| Crystal | Space group | System | Method | Remark | Result |
|---|---|---|---|---|---|
| NiSi | Pnma | F trapped at a vacancy of Ni, F next to 2 Si, including the vacancy's formation, F taken from F2 gas, removed Ni referred to the pure element | r²SCAN+rVV10 on rescaled r²SCAN geometries | not checked against measurements | heat of solution without zero-point correction 0.75 eV; solution energy including r2SCAN zero-point energy 0.77 eV |
| AlRh | Pm-3m | V_Rh–N complex, N next to 4 Al and 1 Rh, including the vacancy's formation, N taken from NH3 with release of H2, removed Rh referred to the pure element | r²SCAN+rVV10 on rescaled r²SCAN geometries | not checked against measurements | heat of solution without zero-point correction 3.45 eV; solution energy including r2SCAN zero-point energy 3.03 eV |
| Hf | P63/mmc | interstitial N, most stable site, N next to 6 Hf, N taken from NH3 with release of H2 | r2SCAN | this method missed its lab check on heats of solution | heat of solution without zero-point correction -3.32 eV; ZPE-corrected solution energy -3.75 eV |
| Al3Ru2 | I4/mmm | V_Al–F complex, the lowest of the inequivalent Al sites, F next to 4 Al and 1 Ru, including the vacancy's formation, F taken from F2 gas, removed Al referred to the pure element | RPBE on rescaled r²SCAN geometries | not checked against measurements | heat of solution without zero-point correction 1.35 eV; solution energy including r2SCAN zero-point energy 1.36 eV |
| Ti | P63/mmc | Co on Ti's site | r2SCAN | not checked against measurements | impurity formation energy of Co with μ_Co = E_bulk(Co) 0.35 eV |
| TiSi2 | Fddd | interstitial Ta | RPBE on r²SCAN geometries | not checked against measurements; a lower, disordered structure isn't counted; it pushes an atom of Ti off its site | impurity formation energy of Ta with μ_Ta = E_bulk(Ta) 2.81 eV |
| MoSi2 | I4/mmm | nickel in an interstitial position | optB86b-vdW on r²SCAN geometries | not checked against measurements; may not be converged with the cell's size | impurity formation energy of Ni with μ_Ni = E_bulk(Ni) 1.56 eV |
| Ru atom inserted into amorphous Ru50Ti50 | - | relaxed from the largest voids, mean over sites | PBEsol on r²SCAN geometries | not checked against measurements; a learned potential made the glass; the glass settled further at some sites | solution energy with bulk ruthenium as the reference state -0.32 eV |
| an extra Ir atom in amorphous Si3N4 | - | charge -1, Fermi level at mid-gap, mean over cells' lowest sites | DD-PBE0 on r²SCAN geometries | not checked against measurements; a learned potential made the glass; the guest binds to a flaw of the glass in some cells; the glass settled further in some cells | insertion energy relative to an isolated Ir atom -4.75 eV |
| Ru atom inserted into amorphous La2O3 | - | charge -1, Fermi level at mid-gap, mean over cells' lowest sites | r²SCAN+rVV10 on r²SCAN geometries | not checked against measurements; a learned potential made the glass; charge or spin leaves the guest in some cells; the glass settled further in some cells | solution energy with bulk ruthenium as the reference state 3.31 eV; insertion energy relative to an isolated Ru atom -3.36 eV |
| Ge atom inserted into amorphous Al2O3 | - | charge +1, Fermi level at mid-gap, mean over cells' lowest sites | DD-PBE0 on r²SCAN geometries | not checked against measurements; a learned potential made the glass | insertion energy relative to an isolated Ge atom -1.69 eV |
| TaN | P-62m | V_Ta–Cl complex, the lowest of the inequivalent Ta sites, Cl next to 1 Ta and 6 N, including the vacancy's formation, Cl taken from Cl2 gas, removed Ta referred to the pure element | r²SCAN+rVV10 on rescaled r²SCAN geometries | not checked against measurements | heat of solution without zero-point correction 6.07 eV; solution energy including r2SCAN zero-point energy 6.10 eV |
| Ti5Si3 | P63/mcm | tungsten in an interstitial position | RPBE on r²SCAN geometries | not checked against measurements; it pushes an atom of Si off its site | impurity formation energy of W with μ_W = E_bulk(W) 2.85 eV |
| AlTiN2 | I41/amd | substitutional platinum impurity at the nitrogen site, an ordered alloy | RPBE on r²SCAN geometries | not checked against measurements | dissolution energy of Pt with bulk Pt and N2 as reference states 7.18 eV |
| porous organosilicate glass (SiCOH) with a CH3:Si ratio of 2:3 (Si27C18O45H54 model) | - | one Xe atom, at one cell's lowest site, centred 3.23 Å from the nearest atom of the undisturbed glass, closest contact Xe to H 3.27 Å | PBE0-D3(BJ) on r²SCAN+rVV10 geometries | not checked against measurements; the glass is a bond-switching model | energy of solution from the gas phase (negative if energetically favourable) -0.29 eV |
| IrO2 | P42/mnm | substitutional tungsten impurity at the iridium site | optB86b-vdW on r²SCAN geometries | not checked against measurements | dissolution energy of W with elemental bulk W and Ir as reference states -3.33 eV |
| AlTa2C | P63/mmc | tungsten in an interstitial position | PBEsol on r²SCAN geometries | not checked against measurements | impurity formation energy of W with μ_W = E_bulk(W) 3.22 eV |
| WSi2 | I4/mmm | substitutional gold impurity at the tungsten site | r2SCAN | not checked against measurements; may not be converged with the cell's size | dissolution energy of Au with elemental bulk Au and W as reference states 4.18 eV |
| an extra Co atom in amorphous Al2O3 | - | charge +3, Fermi level at mid-gap, mean over cells' lowest sites | DD-PBE0 on r²SCAN geometries | not checked against measurements; a learned potential made the glass; an electronic state is unsure | insertion energy relative to an isolated Co atom -1.41 eV |
| ZrN | Fm-3m | Ni on N's site, rich limits set by the pure elements or spontaneous vacancies, ignoring other compounds | optB86b-vdW on r²SCAN geometries | not checked against measurements | dissolution energy of Ni from bulk Ni (Zr-rich) 1.32 eV; dissolution energy of Ni from bulk Ni (N-rich) 4.14 eV |
| Ni atom inserted into amorphous SiO2 | - | charge +1, Fermi level at mid-gap, mean over cells' lowest sites | r²SCAN+rVV10 on r²SCAN geometries | not checked against measurements; a learned potential made the glass | solution energy with bulk nickel as the reference state 2.37 eV; insertion energy relative to an isolated Ni atom -2.48 eV |
| AlIr | Pm-3m | V_Al–N complex, N next to 3 Al and 2 Ir, including the vacancy's formation, N taken from N2 gas, removed Al referred to the pure element | r2SCAN | not checked against measurements; the real crystal is probably full of vacancies, unlike this ideal one | heat of solution without zero-point correction 4.59 eV; ZPE-corrected solution energy 4.63 eV |
| Cu | Fm-3m | substitutional ruthenium | RPBE on r²SCAN geometries | not checked against measurements | impurity formation energy of Ru with μ_Ru = E_bulk(Ru) 1.02 eV |
| an extra Ir atom in amorphous Ta50N32O18 | - | relaxed from the largest voids, mean over sites | RPBE on r²SCAN geometries | not checked against measurements; a learned potential made the glass; the glass settled further at some sites | solution energy with bulk iridium as the reference state 1.07 eV |